First-principles data

With SG4, we obtain for monoclinic As2Pd7Te2Zn (C2/m, monoclinic) a density of electronic states g(E) within roughly 0.4 eV on either side of the Fermi level of 0.452 states/eV per atom.

Calculations on the (110) face of tetragonal RhTi2 (I4/mmm, tetragonal) (6.4 Å film) with HISS yield a calculated band gap of 0.0 eV. In experiments on bulk RhTi2 (phase not stated), the band gap is 0 eV (a metal, no gap).

With DFT-HSE06, we obtain for the (11-20) face of trigonal ordered AlP0.25As0.75 (P3m1, trigonal) (6.0 Å film) a calculated minimum vertical band gap of 1.823 eV.

Calculations on Zn_Ti in tetragonal AgTi2 (I4/mmm, tetragonal) (1 in 18) with DFT-PBEsol yield a substitution energy E_sub of 0.1 eV.

With GW (G0W0@PBEsol), we obtain for the (110) face of zinc-blende InP (14.5 Å film) a calculated band gap of 1.6 eV. Experiment gives bulk InP (cubic (-43m), F-43m) a band gap of 1.35 eV.

With DSH, we obtain for C (Fd-3m) a calculated largest Eg near the Fermi energy of 5.635 eV and a calculated ε(lowest unoccupied) − ε(highest occupied) of 5.635 eV. In the lab, C (Fd-3m) shows a band gap of 5.45 eV (diamond, 298 K).

Calculations on cubic AsCu3Se4 (P-43m, cubic) with DFT-r2SCAN yield a density of electronic states g(E) within roughly 0.4 eV on either side of the Fermi level of 0.438 states/eV per atom.

With rVV10, we obtain for monoclinic HfS2Se2V (C2/m, monoclinic) a bulk elastic modulus of 40 GPa.